* amorphous In-Ga-Zn oxide (In:Ga:Zn = 1:1:4), O atom (neighbours Zn at 1.88 Å (which has 3 O), Zn at 1.99 Å (4 O), In at 2.22 Å (5 O), In at 2.39 Å (6 O); 2.98 Å from the defect) at an O vacancy (charge +2; the missing O was bonded to 1 Ga and 2 Zn; nearest metals Zn at 2.1 Å, Zn at 2.3 Å, Ga at 2.9 Å, Zn at 3.1 Å and Zn at 3.2 Å), 1 eV broadening, energy scale calibrated to ZnO's measured peak: r2SCAN with half a core hole (remark: not checked against measurements; a learned potential made the glass) σ_peak (O K-edge absorption, 1st of 3 peaks) 1.18 Mb, O K-edge XANES peak height (absolute cross section, 2nd of 3 peaks) 0.97 Mb, O K-edge XANES peak cross-section (peak 3 of 3) 0.43 Mb
* InN (0001) face covered with adsorbed hydrogen, reaction Al(CH3)3(g) + H* → Al(CH3)2* + CH4(g) (exchange with a surface group; the molecule's C atom bonds to the surface group's H atom, and the rest of the molecule stays on the surface) at a surface In atom, 0.75 ML H coverage, 1.30 nm² surface cell: HSE06-D3(BJ)//r2SCAN+rVV10 (remark: not checked against measurements; a carrier lies partly on the slab's underside; the barrier may be largely the molecule's release from another site) forward reaction barrier from the adsorbed state 1.26 eV, TS energy vs. separated reactants -0.07 eV
* gas-phase dissociative ionization e⁻ + WCl5(NHtBu) → WCl5⁺ + NHtBu + 2 e⁻: r2SCAN-D4//ωB97X-D3(BJ) (remark: not checked against measurements) reaction threshold energy from thermochemistry at 0 K 10.58 eV
* TS of Sc-N bond scission in ScF2(H2O)-NHSc(OH)2(H2O) (ScN cluster model) via acid hydrolysis by H3O⁺ in aqueous solution, 3 further explicit waters, etchant at 1 mol/L, hydrolysis; at this point: Sc-N breaks and H transfer: B3LYP-D4/C-PCM Sc–N_LG distance (LG: leaving group) 2.910 angstrom, magnitude of the imaginary wavenumber 168 cm-1
* polar o-phase (Pca21) ZrO2 (100) film with 6 layers of metal ions and vacuum on both sides, 1×2 surface cell, polar axis c, bare, 1 Y on the Zr sublattice and 1 interstitial H per 51 Å² cell, dopants in the outermost cation layer: LDA on r2SCAN+rVV10 geometries (remark: the same calculation in r2SCAN+rVV10 missed its lab check; the doped film is only metastable; the doped film is only metastable with the dopants in the middle) energy of segregation from the film centre (negative if exothermic) -1.448 eV per Y
* antipolar Pbca phase of ZrO2 with Y substituted on 12.5% of the cation sites and 3.12% of the O sites vacant for charge compensation, lattice-matched to the polar phase's (111) plane under +2% biaxial strain, own minimum-energy orientation, cation disorder from a single Zr28Y4O62 SQS: HSE06 on r2SCAN+rVV10 geometries (remark: not checked against measurements) computed energy gap (counting any defect levels) 5.27 eV
* amorphous SiO2 with 4.1 OH per nm², band of the symmetric Si-Cl stretch of Cl bonded to Si (one mode per cell) at the reacting site before the step O-H* + O-SiCl3* → (O)2SiCl2* + HCl (earlier: SiCl4 binds at O-H and loses Cl as HCl), 1.5 nm² cell: rev-vdW-DF2 (remark: not checked against measurements; one small patch, and a learned potential made the glass; less sure, as it couples to atoms that were held) IR intensity per cell with the field normal to the surface 14 km/mol
* restructured form of amorphous HfO2 with F, recoil ejection of F from the surface, 1.19 nm² slab at 0 K, F launched at 10.02 eV along the outward normal from 1.66 Å below the top atom, 2 bonds to substrate Hf, single run: r2SCAN molecular dynamics (remark: a learned potential made the glass) force pulling the F atom back toward the surface at 55.55 fs 0.50 eV/Å, force pulling the F atom back toward the surface at 68.13 fs 0.37 eV/Å
* layered hexagonal (held flat) ZnO with Mn on 8.33% of the cation sites, stress-free, one quasi-random Zn44Mn4O48 cell: HSE06 on r2SCAN+rVV10 geometries (remark: not checked against measurements) highest occupied level relative to that of the wurtzite phase, aligned at the anions 0.25 eV, CBO with respect to the wurtzite phase (anion-aligned, positive if higher than in wurtzite) 0.06 eV
* Y(C2H3O2)(OH)(H2O)5⁺ (aq), distorted dodecahedral, singlet, ligand bound by 2 carboxyl O; ligand, in any protonation state: acetate: ωB97M-V/SMD//B3LYP-D4 with no outer waters IAO-derived charge on the yttrium atom 1.40 e, q_IAO(OAc) -0.64 e, average intrinsic atomic orbital (IAO) charge per coordinated water molecule 0.17 e, intrinsic atomic orbital (IAO) charge of the hydroxo ligand -0.58 e, IAO charge on the most positive H 0.432 e
* SiHCl3 on CO-covered, Si-terminated NiSi2(111) (CO coverage 7.8 nm⁻²), slab area 1.15 × 10⁻¹⁴ cm² per cell: rev-vdW-DF2 (remark: this method missed its lab check on clean surfaces; the surface itself rearranges; the layer rearranges into a lower form than its reference; the layer is metastable) energy of adsorption (negative = exothermic) -0.44 eV, ΔE_ads relative to the clean surface (positive = weaker adsorption) -0.04 eV
* a shorted capacitor of polar (Pca21) HfO2 (001) between W(110) electrodes, 8 cation planes thick, bcc W strained to fit the film, abrupt single-domain model, polarization counted from cubic fluorite, with 1/2 N added for each outermost cation at its top interface, polarized away from the top interface: PBEsol on r2SCAN+rVV10 geometries (remark: the same calculation in HSE06 missed its lab check) electron Schottky barrier height with polarization pointing away from the interface 1.67 eV, Schottky barrier for electrons Φ_Bn (P toward the contact) 2.05 eV, hole Schottky barrier height with polarization pointing away from the interface 2.74 eV, hole barrier height for polarization directed toward the interface 2.36 eV
* adsorbate-free Ge-terminated Si(001) surface with 2×1 periodicity, reaction N (adatom) + Ge (top layer) → N (top layer) + Ge (adatom) (an adatom's exchange into the top layer), slab model with a 2.36 nm² lateral cell: RPBE//r2SCAN+rVV10 (remark: not checked against measurements) energy barrier from a local minimum to a saddle point, largest along the path 0.38 eV, reverse reaction barrier, largest minimum-to-saddle-point rise 1.20 eV
* amorphous In-Ga-Zn oxide (In:Ga:Zn = 1:3:6), O atom (neighbours Zn at 2.00 Å (which has 4 O), Zn at 2.04 Å (5 O), In at 2.28 Å (5 O), Zn at 2.37 Å (4 O), In at 2.53 Å (5 O); 2.25 Å from the defect) at an O vacancy with one H 2.8 Å away (charge 0; as H on metal; the missing O was bonded to 2 In, 1 Ga and 1 Zn; the metals nearest to the vacant site are In at 1.2 Å, Zn at 1.9 Å, Ga at 2.5 Å, In at 3.2 Å and Zn at 3.4 Å): HSE06 on r2SCAN geometries (remark: a learned potential made the glass; it may ionize in a larger cell; this form is never the stable one in HSE06) s-orbital spin population in the atom's PAW sphere 0.015 electrons, p-projected spin density integrated over the atomic PAW sphere 0.071 electrons
* Ti [P63/mmc], free-standing 1.03 nm diameter [2-1-10] nanowire, 14 atoms per repeat: PBEsol on rescaled r2SCAN geometries (remark: a lower magnetic state may have been missed) highest atom-resolved magnetic moment 0.72 μB, min. on-site moment μ_min (negative if antiparallel to μ_max) -0.34 μB, sum of local magnetic moments per 14-atom cell 2.79 μB
* *CH3CCHC(CH3)O → *CH3CCHCCH3 + *O on the Co/Si-terminated CoSi2(110) facet: harmonic transition-state theory on rev-vdW-DF2 (remark: this method missed its lab check on barriers) log10 of the forward rate coefficient in s⁻¹ at 200 °C 6.8, log10 of the forward rate coefficient in s⁻¹ at 300 °C 7.8, log10 of the forward rate coefficient in s⁻¹ at 400 °C 8.6, base-10 logarithm of the per-site reverse rate constant in s⁻¹ at 300 °C and unit coverages -6.0
* β-Ga2O3, clean (010) surface, ordered monolayer of the amine C6H7N (R-NH2 → RNH2*, R = phenyl), packing density 2.91 molecules/nm², 2 per supercell: rev-vdW-DF2 (remark: not checked against measurements; the uncoated surface has a lower, rebuilt form) per-molecule reaction energy ΔE_r (from the uncoated surface and gaseous reactant, ΔE_r < 0 favorable) -1.77 eV, ΔE_rxn per unit area (vs uncoated surface + gas, negative if exothermic) -5.2 eV/nm²
* amorphous CaMgSi2O6 network, one N2 molecule: r2SCAN+rVV10 (remark: not checked against measurements; a learned potential made the glass) E(host + gas) − E(host) − E(free gas) at the most stable site (median of 5 cells) 0.49 eV, median solution energy over 5 cells with zero-point correction (most favourable site in each, relative to the free gas, negative if bound) 0.56 eV
* reaction Ru(CH2CHCHCH2)(PhEt)* → Ru(cyclo[C(CHCH3)CHCHCHCHCH])(CH2CHCHCH2)* + H* on Ru(0001) precovered with 3.8 NH per nm², 1.59 nm² cell, PhEt: ethylbenzene: r2SCAN+rVV10//rev-vdW-DF2 (remark: the same calculation in rev-vdW-DF2 missed its lab check on clean surfaces' barriers; a bond is so stretched that an adsorbate may be little more than its pieces) activation barrier relative to the adsorbed reactant 0.30 eV
* hydroxylated α-Al2O3(0001), with 15.3 bridging OH per nm², C atom (in a molecule with no bond to the surface; bonded to 2 C and S) of intact adsorbed PhSH, coverage 0.73 per nm²: r2SCAN+rVV10 C–C bond length 1.40 angstrom, C-S bond distance 1.77 angstrom, vertical distance above the highest heavy atom of the adsorbate-free surface 3.1 angstrom
* gaseous Zn(CH2SiMe3)Cl, name: chloro(trimethylsilylmethyl)zinc: G0W0@ωB97X-D3(BJ)//ωB97X-D3(BJ) (remark: not checked against measurements) IE of occupied level 8, numbered from the top with degenerate levels merged 14.1 eV, IE of occupied level 9, numbered from the top with degenerate levels merged 14.6 eV, IE of occupied level 10, numbered from the top with degenerate levels merged 14.6 eV, IE of occupied level 11, numbered from the top with degenerate levels merged 15.7 eV, IE of occupied level 12, numbered from the top with degenerate levels merged 17.5 eV, IE of occupied level 13, numbered from the top with degenerate levels merged 17.6 eV
* pristine (110) face of RuAl, ordered monolayer of the phosphonic acid C6H6F9O3P (R-PO(OH)2 → RPO3H* + ½ H2, R = 1H,1H,2H,2H-perfluorohexyl): r2SCAN+rVV10 on rev-vdW-DF2 geometries (remark: not checked against measurements; r2SCAN+rVV10's magnetism here may be an artefact; a small difference, which magnifies errors) ΔE_rxn per additional molecule for a coverage change from 2.28 to 2.66 nm⁻² (exothermic if negative) -0.8 eV, ΔE_rxn per additional molecule for a coverage change from 2.66 to 3.19 nm⁻² (exothermic if negative) -3.8 eV
* 4-layer stack of WSi2N4 in AbBcBbA CaAbAaC AbBcBbA BcCaCcB stacking, stacking listed bottom to top, anions in uppercase: LDA (remark: not checked against measurements) VB edge position relative to E_vac on the upper side -5.033 eV, CBM vs. vacuum (top surface) -3.278 eV
* diffusion of Ta along the Ru(0001)–TiN(111) coincidence boundary, TiN being Ti-terminated, 16:13 lattice match, 13.9° rotation, strains of 0.3% and 0.3% in TiN: PBEsol (remark: the same calculation in r2SCAN missed its lab check; an idealized interface) total activation energy for diffusion along [2-1-10] 4.55 eV, total activation energy for diffusion along [01-10] 4.55 eV, activation energy in the easiest direction minus the bulk value -0.81 eV, lowest grain-boundary diffusion activation energy relative to bulk, including the segregation energy -1.00 eV
* cubic scandium trialuminide [Pm-3m], O at an interstitial site neighboring an Al monovacancy, in a hole beside the vacant site: RPBE + defect scattering theory (remark: not checked against measurements) specific residual resistivity (dilute limit) 19.2 μΩ cm per at.%
* palladium interfacial diffusion at the coincidence-lattice interface of Cu(111) against N-terminated WC-type TaN(0001), 4:3 lattice match, 30° rotation, strains of -0.6% and -0.6% in TaN: RPBE (remark: the same calculation in r2SCAN missed its lab check; an idealized interface) energy difference between substitutional Pd and the most stable state of Pd there 0.00 eV, substitutional palladium–copper vacancy pair energy relative to the most stable palladium state there 0.22 eV
* cadmium telluride, substitutional Zr on the Cd site: HSE06 (remark: a further charge may be stable) most positive stable charge state 2 e, lowest thermodynamically stable charge state 0.00 e
* amorphous Ga-Zn mixed oxide with a molar Ga-to-Zn ratio of 2:1, Zn atom (bonded to 4 O at 1.91 to 2.06 Å), defect-free, melt-quenched sample 8: r2SCAN (remark: such values missed their lab check; a learned potential made the glass) electric quadrupole interaction constant C_Q(⁶⁷Zn) 36.5 MHz, electric field gradient asymmetry parameter 0.09
* orthorhombic titanium monosilicide [Pnma], one I atom captured by the Ti monovacancy, I adjacent to 6 Si and 4 Ti, with off-site displacement of host Si: r2SCAN (remark: not checked against measurements; the lowest interstitial has a host atom off its site, which may take a high barrier to reach; in the undisturbed crystal it would dissolve less, bind to vacancies much more strongly and perhaps move faster; the small cell strains the interstitial, raising its energy) vacancy trapping energy of interstitial iodine neglecting zero-point energy (positive when trapping is favorable) 5.38 eV, E_b of interstitial I to the vacancy (with ZPE, E_b > 0 for attraction) 5.38 eV
* gas-phase reaction Al(CH3CH(CH3)O)(CH3)2 + Si(NH2)(OSiH3)3 → Al(NHSi(OSiH3)3)(CH3)2 + CH3CH(CH3)OH, second reactant: a molecular model of an amino group on oxide; surface modeled: silicon oxynitride: ωB97M-V//ωB97X-D3(BJ) (remark: not checked against measurements; the pair has a much lower bound form, so the molecule may stay on the site instead; the new group bends back onto the metal, which a surface may not allow) ΔH_r(T = 298 K) 14.9 kJ/mol, Δ_rG(100 °C, 1 bar) 30.0 kJ/mol, Δ_rG(200 °C, 1 bar) 33.1 kJ/mol, Δ_rG(300 °C, 1 bar) 36.0 kJ/mol, Δ_rG(400 °C, 1 bar) 38.8 kJ/mol
* protolytic elimination of HBr from WBr3F2 + HF to form WBr2F3 in the gas phase: r2SCAN-D4//ωB97X-D3(BJ) (remark: the same calculation in ωB97M-V missed its lab check on transition metals' reaction enthalpies; strong spin-orbit coupling is left out) ΔH_r(T = 298 K) -6.1 kJ/mol
* wet chemical oxidation of the Ga-P bond in GaP (cluster model GaCl2(H2O)-PH2) by aqueous H2O2, microsolvated by 3 additional H2O, c(etchant) = 1 mol/L, oxidation in multiple steps: ωB97M-V/C-PCM//B3LYP-D4 (remark: this method missed its lab check; probably too high, as this functional overestimates saddles with a long O-O bond; includes the metal's uptake of water; the metal may hold too few waters) ΔG_TS3 (relative to separated reactants, P-O formation, Ga-P cleavage, O-O cleavage, H transfer, T = 25 °C) 88.9 kJ/mol